PBE+D3 run on gallium(II) selenide (P-6m2, #187), H_i⁰, supercell of 32 atoms, under selenium-rich conditions (remark: doubtful: it includes the strain energy of another functional's geometry) finished: formation energy E_f = 1.33 eV